First-principles data

Crystal & Space group & Case & Functional & Remark & Effective formation energy at 300 °C in the stoichiometric crystal [eV] & Effective defect formation energy E_f,eff from the local Arrhenius slope of concentration at 300 °C, off-stoichiometric with 0.2 at.% excess Mo [eV] & Effective defect formation energy E_f,eff from the local Arrhenius slope of concentration at 300 °C, off-stoichiometric with 0.2 at.% excess Si [eV] \\
\hline
tetragonal MoSi₂ & I4/mmm, tetragonal & molybdenum antisite on the silicon site & r2SCAN + dilute-defect thermodynamics & not checked against measurements; may not be converged with the cell's size & 5.30 & 0.00 & 8.89 \\